Computed values

- Fe2Co3Ge (space group P-3m1), (10-10) surface, 3.4 Å film: r²SCAN vacuum work function 4.22 eV
- Zn2SiF8 (space group No. 12), (001) surface, thickness t = 8.5 Å: mBEEF EA 3.61 eV
- Pt5S4Se6 (space group P3m1), neutral Se-on-Pt antisite (site 2 of 5), 60-atom cell, from the pure elements: r2SCAN+rVV10 E_f 2.10 eV
- Ta4Ga2N (space group Pbam), (100) surface, 3.6 Å film: HSE12s calculated E_gap 0.00 eV
- Ag-Al compound Ag6Al (space group No. 148): EAM (force field) average volume per atom 16.9 Å3/atom
- indium aluminum nitride In3AlN4 (space group No. 156): r²SCAN length of lattice vector a 3.435 Å, c 22.34 Å
- hafnium zirconium titanium sulfide HfZr2TiS8 (space group No. 6), 2D sheet, 1-layer-thick film: r2SCAN+D3(BJ) EA 5.61 eV
- TiN3Cl3 (space group P-1), I substituting for Cl (site 2 of 3), 1 in 12: r2SCAN+D3(BJ) substitution energy 1.07 eV
- Zr-Pd-Pt-In compound Zr4Pd3PtIn8 (space group No. 139): r²SCAN E_form -0.52 eV/atom
- Ta-Mo compound Ta3Mo2 (space group No. 139), substitutional vanadium on the Mo site, 1-in-10 replacement: HSE substitution energy 0.48 eV
- InAsF6 (space group R-3), (11-20) surface, 7.6 Å film: HISS+SOC ionization energy 8.56 eV
- Y2TaPt9 (space group P4/mmm): r2SCAN+SOC average DOS within approximately ±0.4 eV of the Fermi level 0.377 states/eV per atom